DFT results

Formula & System & Method & Remark & Defect formation energy, q = 0 [eV] \\
\hline
an interstitial N2 molecule in amorphous InGaZnO4 of low density (4.75 g/cm³) & at a site beside a void where it rests at charge 0 as an N2 molecule, with N bonded to no metal, and N bonded to no metal, Fermi level at the conduction band minimum, against N2 gas & DD-PBE0 & a learned potential made the glass; not checked against measurements; without dispersion; one site in one model & -0.03 \\